aqueous equilibrium [GaCl5]²⁻ + Cl⁻ ⇌ [GaCl6]³⁻ by LC-ωPBE-D3(BJ)/SMD//B3LYP-D4 with no outer waters (remark: the same calculation in ωB97M-V/SMD missed its lab check; the method's mean absolute error on like measurements is 8.8 log units) -> binding constant expressed as log10 K at 25 °C -11.3
bare Ag(111), recoil ejection of Ag from the surface, kick along the outward normal to the Ag atom, which has 9 Ag-Ag bonds to the surface and is outermost, 0.86 nm² cell at 0 K, one trajectory after a recoil of 3.86 eV by r2SCAN molecular dynamics -> normal kinetic energy of the Ag atom at 21.95 fs 3.61 eV, normal kinetic energy of the Ag atom at 39.99 fs 3.26 eV, normal kinetic energy of the Ag atom at 63.16 fs 2.71 eV, normal kinetic energy of the Ag atom at 89.05 fs 2.06 eV, normal kinetic energy of the Ag atom at 113.88 fs 1.53 eV, normal kinetic energy of the Ag atom at 148.77 fs 0.99 eV
HfN (space group Fm-3m, #225), random distribution of Ti on the Hf sublattice, 2.9 per 100 lattice sites, or 6% of the Hf sites by PBEsol -> closest Ti···Ti contact 3.07 Å, d_min(Ti–Hf) 3.09 Å, d_min(Ti–N) 2.18 Å, closest Hf···Hf contact 3.11 Å, d_min(Hf–N) 2.19 Å, closest N···N contact 3.10 Å
the reaction NHNH* → 2 NH* on Ru(10-15) by r2SCAN+rVV10//rev-vdW-DF2 (remark: not checked against measurements) -> ΔE of reaction with adsorbates at infinite separation -1.49 eV